Simulation summary

At the r²SCAN level, an O atom (bonded to 2 In and 2 Zn; 3.80 Å from the defect) at an O vacancy (charge +2; the missing O was bonded to 1 In, 1 Ga and 1 Zn; nearest metals In at 2.6 Å, Zn at 2.7 Å, Zn at 2.8 Å, Ga at 2.9 Å and In at 3.1 Å) in non-crystalline InGaZnO4 formed by cooling at 270 kelvin per picosecond (remark: such values missed their lab check; a learned potential made the glass; includes a lasting rearrangement of the glass) shows a ¹⁷O C_Q of 2.69 MHz and an EFG tensor asymmetry of 0.80.